amorphous InGaZnO4 (cooled at 270 K/ps), H atom (of a hydroxyl; nearest O at 0.966 and 2.62 Å; its O has Zn at 2.05 Å (which has 4 O), In at 2.22 Å (5 O), In at 2.25 Å (6 O)) at interstitial H (charge +1; as a hydroxyl; nearest metals Zn at 2.5 Å, In at 2.8 Å, In at 2.8 Å, Ga at 3.0 Å and In at 3.1 Å)
functional: DFT-r2SCAN
remark: such values missed their lab check, which had only other elements; a learned potential made the glass
²H quadrupole coupling C_Q (eQV_zz/h): 0.301 MHz
electric-field-gradient (EFG) asymmetry η: 0.02

amorphous In-Ga-Zn oxide (In:Ga:Zn = 1:1:2), H atom (neighbours Zn at 1.72 Å (which has 3 O), In at 1.77 Å (4 O); nearest O at 2.58 and 2.66 Å; H at 2.15 Å) at an O vacancy holding two H (charge 0; as two H on metals; the missing O was bonded to 2 In and 2 Zn; nearest metals Zn at 1.8 Å, In at 2.2 Å, In at 2.4 Å, Zn at 3.0 Å and Ga at 3.4 Å)
functional: DFT-r2SCAN
remark: such values missed their lab check, which had only other elements; a learned potential made the glass
²H quadrupole coupling C_Q (eQV_zz/h): 0.084 MHz
electric-field-gradient (EFG) asymmetry η: 0.08

amorphous In-Ga-Zn oxide (In:Ga:Zn = 2:1:1), H atom (of a hydroxyl; nearest O at 0.969 and 2.46 Å; its O has Zn at 1.99 Å (which has 4 O), In at 2.23 Å (6 O), In at 2.35 Å (7 O)) at interstitial H (charge -1; as a hydroxyl; nearest metals Zn at 2.3 Å, In at 2.6 Å, In at 2.7 Å, In at 3.0 Å and In at 3.0 Å)
functional: DFT-r2SCAN
remark: such values missed their lab check, which had only other elements; a learned potential made the glass; it may ionize in a larger cell; metals trap two of the electrons, and in HSE06 such forms are almost never as stable as charge +1
²H quadrupole coupling C_Q (eQV_zz/h): 0.292 MHz
electric-field-gradient (EFG) asymmetry η: 0.04

amorphous indium gallium zinc oxide with an atomic ratio of In:Ga:Zn = 1:3:2, H atom (neighbours Ga at 1.57 Å (which has 3 O); nearest O at 2.48 and 2.65 Å) at an O vacancy holding one H (charge -1; as H on metal; the missing O was bonded to 1 In and 3 Ga; nearest metals Ga at 1.8 Å, Ga at 2.2 Å, In at 2.2 Å, Ga at 2.4 Å and Ga at 3.0 Å)
functional: LAK on r2SCAN geometries
remark: such values missed their lab check, which had only other elements; a learned potential made the glass; metals trap two of the electrons, and in HSE06 such forms are almost never as stable as charge +1; includes a lasting rearrangement of the glass
²H quadrupole coupling C_Q (eQV_zz/h): 0.077 MHz
electric-field-gradient (EFG) asymmetry η: 0.06

indium zinc oxide (amorphous, 1 In per 1 Zn), H atom (neighbours In at 1.87 Å (which has 4 O), In at 2.08 Å (5 O), In at 2.43 Å (5 O); nearest O at 2.54 and 2.55 Å) at an O vacancy holding one H (charge +1; as H on metal; the missing O was bonded to 4 In; nearest metals In at 2.1 Å, In at 2.2 Å, In at 2.2 Å, In at 2.4 Å and Zn at 3.5 Å)
functional: LAK on r2SCAN geometries
remark: such values missed their lab check, which had only other elements; a learned potential made the glass
²H quadrupole coupling C_Q (eQV_zz/h): 0.039 MHz
electric-field-gradient (EFG) asymmetry η: 0.13

amorphous indium gallium zinc oxide with an atomic ratio of In:Ga:Zn = 1:3:6, H atom (neighbours Ga at 1.67 Å (which has 3 O), Zn at 1.77 Å (3 O); nearest O at 2.66 and 2.71 Å) at an O vacancy holding one H (charge -1; as H on metal; the missing O was bonded to 1 In, 1 Ga and 2 Zn; nearest metals Ga at 1.9 Å, Zn at 2.0 Å, Zn at 2.3 Å, In at 2.9 Å and Zn at 3.5 Å)
functional: LAK on r2SCAN geometries
remark: such values missed their lab check, which had only other elements; a learned potential made the glass; it may ionize in a larger cell; metals trap two of the electrons, and in HSE06 such forms are almost never as stable as charge +1
²H quadrupole coupling C_Q (eQV_zz/h): 0.057 MHz
electric-field-gradient (EFG) asymmetry η: 0.55

amorphous In-Ga-Zn oxide (In:Ga:Zn = 4:2:3), H atom (of a hydroxyl; nearest O at 0.976 and 2.22 Å; its O has In at 2.13 Å (which has 5 O), Zn at 2.16 Å (4 O), In at 2.22 Å (5 O)) at interstitial H (charge +1; as a hydroxyl; nearest metals In at 2.6 Å, In at 2.7 Å, Zn at 2.9 Å, In at 3.2 Å and In at 3.3 Å)
functional: LAK on r2SCAN geometries
remark: such values missed their lab check, which had only other elements; a learned potential made the glass
²H quadrupole coupling C_Q (eQV_zz/h): 0.268 MHz
electric-field-gradient (EFG) asymmetry η: 0.03

amorphous indium gallium zinc oxide with an atomic ratio of In:Ga:Zn = 3:1:2, H atom (neighbours In at 1.87 Å (which has 4 O), In at 2.10 Å (4 O); nearest O at 2.91 and 2.93 Å) at an O vacancy holding one H (charge +1; as H on metal; the missing O was bonded to 3 In; nearest metals In at 2.1 Å, In at 2.2 Å, In at 2.6 Å, Zn at 3.3 Å and Zn at 3.5 Å)
functional: LAK on r2SCAN geometries
remark: such values missed their lab check, which had only other elements; a learned potential made the glass
²H quadrupole coupling C_Q (eQV_zz/h): 0.052 MHz
electric-field-gradient (EFG) asymmetry η: 0.15